Calculated properties

* NiAl2 in Fm-3m: HSE06 hybrid DFT average volume per atom 14.9 Å³/atom
* Mg2HgZn2Te5 in #160, external pressure of 2 GPa: r2SCAN meta-GGA average volume per atom 30.6 Å³/atom
* ZrMoSi4C6 in #25: MACE-MPA-0 (machine-learned potential) average volume per atom 11.7 Å³/atom
* BaMg4La in #216: BEEF-vdW average volume per atom 30.9 Å³/atom